1. adsorbed HF on fluorinated bixbyite-phase In2O3(111) with a bridging F density of 3.4 nm⁻², undissociated, 0.56 molecules/nm²: ωB97M-V//r2SCAN+rVV10 (remark: not checked against measurements; partly dissociated, with a bond stretched by over 18%; at best metastable, as a reacted form is lower in r2SCAN+rVV10; a bond of the surface opens) E_ads (negative for stable adsorption) -1.04 eV
2. AlMe2F adsorbed on bare Cu(111), coverage 1.14 per nm², intact: rev-vdW-DF2 (remark: the same calculation in r2SCAN+rVV10 missed its lab check; counts from the monomer, though the vapour can be largely dimers) E_ads (negative for stable adsorption) -0.75 eV
3. AlMe2Cl adsorbed on amorphous Si3N4 with 4.3 NH2 and 4.3 NH per nm², coverage 0.86 per nm², intact: ωB97M-V//r2SCAN+rVV10 (remark: not checked against measurements; one small patch, and a learned potential made the glass; counts from the monomer, though the vapour can be largely dimers; the surface is metastable, as it has a lower form) E_ads (negative for stable adsorption) -2.00 eV
4. atomic Cl adsorbed on bare anatase TiO2(001), adsorbate density 0.78 nm^-2: r2SCAN+rVV10 (remark: not checked against measurements; the real surface's reconstruction is left out; a bond of the surface opens) E_ads (negative for stable adsorption) -1.77 eV, energy of adsorption from half an isolated Cl2 molecule -0.46 eV
5. tricarbonyl(2,3-dimethylbutadiene)ruthenium adsorbed on Ru(0001), with a quarter layer of O in hcp hollows (2×2), undissociated, 0.99 molecules/nm²: vdW-DF2 (remark: not checked against measurements; at best metastable, as a reacted form is lower in r2SCAN+rVV10) E_ads (negative for stable adsorption) -0.77 eV
6. CF2 on clean Al(111), undissociated, 0.91 molecules/nm²: vdW-DF2 (remark: the same calculation in r2SCAN+rVV10 missed its lab check; at best metastable, as a reacted form is lower in r2SCAN+rVV10) E_ads (negative for stable adsorption) -1.60 eV
7. Zr(NMe2)4 adsorbed on bare CoSi2(111), ending in a Si-Co-Si trilayer, coverage 0.91 per nm², intact: r2SCAN+rVV10 (remark: not checked against measurements) E_ads (negative for stable adsorption) -4.20 eV
8. AlF3 adsorbed on α-cristobalite SiO2(101) with 4.9 single silanols per nm², coverage 0.61 per nm², intact: HSE06-D3//r2SCAN+rVV10 (remark: the same calculation in r2SCAN+rVV10 missed its lab check; counts from the monomer, though the vapour can be largely dimers) E_ads (negative for stable adsorption) -1.92 eV
9. adsorbed SiF4 on Si-terminated NiSi2(111): rev-vdW-DF2 (remark: this method missed its lab check) adsorption energy (negative values indicate binding) -0.20 eV, formation energy referenced to gas-phase HF, SiH4 and H2 -5.35 eV
10. Si(nPr)Cl3 adsorbed on Si(100)-(2×1), with one H on each dimer atom, undissociated, 0.85 molecules/nm²: r2SCAN+rVV10 (remark: not checked against measurements) E_ads (negative for stable adsorption) -0.40 eV
11. H2S adsorbate on a clean GaSb(110) substrate, undissociated, 0.63 molecules/nm²: r2SCAN+rVV10 (remark: this method missed its lab check) E_ads (negative for stable adsorption) -0.78 eV
12. tBuNH2 adsorbed on amorphous HfO2 with 6.7 OH per nm², coverage 0.84 per nm², intact: ωB97M-V//r2SCAN+rVV10 (remark: not checked against measurements; one small patch, and a learned potential made the glass) E_ads (negative for stable adsorption) -1.45 eV
13. HCl on clean Ni(100), undissociated, 1.04 molecules/nm²: RPBE (remark: the same calculation in r2SCAN+rVV10 missed its lab check; at best metastable, as a reacted form is lower in r2SCAN+rVV10) E_ads (negative for stable adsorption) -0.04 eV
14. HF on free-standing graphene, undissociated, 0.77 molecules/nm²: rev-vdW-DF2//r2SCAN+rVV10 (remark: not checked against measurements) E_ads (negative for stable adsorption) -0.13 eV
15. adsorbed CH3NHCHCH2 on Co/Si-terminated CoSi(100): optB88-vdW//rev-vdW-DF2 (remark: the same calculation in rev-vdW-DF2 missed its lab check) adsorption energy (negative values indicate binding) -1.76 eV, formation energy referenced to gas-phase CH4, NH3 and H2 1.81 eV
16. CH3OH adsorbed on Mo/N-terminated β-Mo2N(001): RPBE//rev-vdW-DF2 (remark: the same calculation in rev-vdW-DF2 missed its lab check) adsorption energy (negative values indicate binding) -0.33 eV, formation energy referenced to gas-phase CH4, H2O and H2 0.96 eV
17. SiH2Cl2 adsorbate on a clean MgO(100) substrate, undissociated, 0.71 molecules/nm²: r2SCAN+rVV10 (remark: not checked against measurements; a bond of the surface opens) E_ads (negative for stable adsorption) -1.45 eV
18. HF adsorbed on GaN(0001), with NH2 on three in four of the top Ga atoms and NH3 on the rest, coverage 0.95 per nm², intact: r2SCAN+rVV10 (remark: not checked against measurements; the slab has an unscreened polarization field; at best metastable, as a reacted form is lower in r2SCAN+rVV10) E_ads (negative for stable adsorption) -0.53 eV
19. AsH3/(2×1)-O/W(110) with half a monolayer of threefold-site O, undissociated, 0.88 molecules/nm²: rev-vdW-DF2 (remark: not checked against measurements; at best metastable, as a reacted form is lower in r2SCAN+rVV10) E_ads (negative for stable adsorption) -0.79 eV
20. B2H6/C54-TiSi2(001), clean surface, undissociated, 0.64 molecules/nm²: rev-vdW-DF2 (remark: not checked against measurements; the thin slab distorts; the surface is metastable, as it has a lower form; at best metastable, as a reacted form is lower in r2SCAN+rVV10) E_ads (negative for stable adsorption) -0.66 eV
21. adsorbed SiH3(NiPr2) on a bare β-Ga2O3 (010) surface, undissociated, 0.73 molecules/nm²: rev-vdW-DF2//r2SCAN+rVV10 (remark: not checked against measurements; partly dissociated, with a bond stretched by over 18%; the surface is metastable, as it has a lower form; at best metastable, as a reacted form is lower in r2SCAN+rVV10) E_ads (negative for stable adsorption) -1.51 eV
22. B2H6 adsorbed on Ir(111)-(2×2)-O with 0.25 ML O in fcc hollows, undissociated, 0.98 molecules/nm²: r2SCAN+rVV10 (remark: not checked against measurements; at best metastable, as a reacted form is lower in r2SCAN+rVV10) E_ads (negative for stable adsorption) -0.35 eV
23. Al(CH3CH(CH2)CH3)3 on the Al/Co-terminated CoAl(110) surface: rev-vdW-DF2 (remark: this method missed its lab check; some starts fell apart, so it may be short-lived) adsorption energy (negative values indicate binding) -1.84 eV, E_form (ref. Al(s), CH4(g), H2(g)) 5.96 eV
24. Al(N(CH3)2)2(MeCp) adsorbed on Al/Sc-terminated Al3Sc(111): optB88-vdW//rev-vdW-DF2 (remark: the same calculation in rev-vdW-DF2 missed its lab check) adsorption energy (negative values indicate binding) -2.30 eV, formation energy referenced to solid Al and gas-phase CH4, NH3 and H2 7.10 eV
25. Si2Cl6 adsorbed on TiN(111), with a full layer of O in the places of the next N, coverage 1.08 per nm², intact: vdW-DF2 (remark: not checked against measurements; an idealized termination) E_ads (negative for stable adsorption) -0.53 eV
26. (CH3)2AlCl adsorbed on unterminated Re(0001), undissociated, 0.95 molecules/nm²: r2SCAN+rVV10 (remark: this method missed its lab check; counts from the monomer, though the vapour can be largely dimers; at best metastable, as a reacted form is lower in r2SCAN+rVV10) E_ads (negative for stable adsorption) -2.24 eV
27. 1,3-dimethylimidazol-2-ylidene adsorbed on bare RuO2(110), undissociated, 0.85 molecules/nm²: vdW-DF2 (remark: the same calculation in r2SCAN+rVV10 missed its lab check) E_ads (negative for stable adsorption) -2.55 eV
28. Mo(CH2CHCH2)Cp(CO)2 adsorbed on Mo(110) precovered with 1.7 CH2CHCH2 per nm², A = 1.75 nm²: r2SCAN+rVV10//rev-vdW-DF2 (remark: the same calculation in rev-vdW-DF2 missed its lab check on clean surfaces; an adsorbed state may be short-lived) adsorption energy (negative values indicate binding) -5.30 eV
29. AlCpCl2 adsorbed on Al-terminated γ-TiAl(110): rev-vdW-DF2 (remark: this method missed its lab check) adsorption energy (negative values indicate binding) -2.03 eV, formation energy referenced to solid Al and gas-phase CH4, HCl and H2 1.62 eV
30. CH3/t-WSi2(112) (Si-terminated): rev-vdW-DF2 (remark: this method missed its lab check) adsorption energy (negative values indicate binding) -2.90 eV, ΔE_f [CH4(g)/H2(g) reference] -0.44 eV
31. H2 adsorbed on the silicon-terminated (112) face of tetragonal MoSi2 already carrying 12.1 silicon adatoms per square nanometer, A = 1.24 nm²: optB88-vdW//rev-vdW-DF2 (remark: the same calculation in rev-vdW-DF2 missed its lab check on clean surfaces) adsorption energy (negative values indicate binding) -0.09 eV, ΔE_ads relative to the clean surface (positive = weaker adsorption) -0.01 eV
32. adsorbed NO on Al-terminated Al3Ta(110): r2SCAN+rVV10//rev-vdW-DF2 (remark: the same calculation in rev-vdW-DF2 missed its lab check) adsorption energy (negative values indicate binding) -2.50 eV, formation energy referenced to gas-phase NH3, H2O and H2 1.95 eV